DFT results

Calculations on an isolated slab with 6 metal-atom layers built from bulk P21/c HfO2 in the (010) orientation (HCl coverage of 1 per 26 Å² on each side) with r2SCAN+rVV10 (remark: not checked against measurements) yield an average nearest-neighbour bond length in cation plane 1 counted inwards from the surface (mean of upper and lower faces) of 2.162 Å, an average nearest-neighbour bond length in cation plane 2 counted inwards from the surface (mean of upper and lower faces) of 2.121 Å and an average nearest-neighbour bond length in cation plane 3 counted inwards from the surface (mean of upper and lower faces) of 2.125 Å.